Calculated properties

BaGe7As12 (R-3) / SevenNet-l3i5 (machine-learned potential) / cell volume per atom 25.6 Å³/atom
cubic HfAuAl (F$\bar{4}$3m, #216), neutral interstitial hafnium, 48-atom cell / DFT (r2SCAN) (remark: doubtful: the moment doesn't fit the electron count, so bands are partly filled on this k-mesh) / calculated widest band gap in the vicinity of the Fermi level 0.436 eV / calculated energy gap between occupied and unoccupied states 0.000 eV
tetragonal CoNi$_3$Cu$_2$ (P4mm, #99), (110) slab, 3.5 Å film / hybrid DFT (HSE06) / calculated electronic band gap 0.00 eV
orthorhombic AuAg$_{12}$Sn$_3$ (Amm2, #38), zinc replacing tin (site 1 of 2), 1 in 6 / DFT (r2SCAN) / N(E) within ~0.4 eV of E$_F$ 0.286 states/eV per atom
monoclinic CaPt$_3$B (Pm, #6), neutral interstitial boron, 30-atom cell, from the pure elements / DFT-PBEsol / formation enthalpy 0.59 eV
Sc2HfIr2 (P-3m1) / r2SCAN+SOC / N(E) within ~0.2 eV of E$_F$ 0.568 states/eV per atom
orthorhombic CaLaCuSe$_2$Te (Cmcm, #63), lead replacing copper, 1 in 6 / DFT (r2SCAN) / a-axis lattice constant 4.182 Å / b 14.15 Å / c-axis length 11.65 Å / mean distance between the dopant and its 4 nearest neighbours 3.047 Å / change in average atomic volume 2.885 %
hexagonal KZnSb (P$\bar{6}$m2, #187), (11$\bar{2}$0) slab, 11.2 Å film / DFT-PBEsol / valence band maximum below the vacuum level 3.70 eV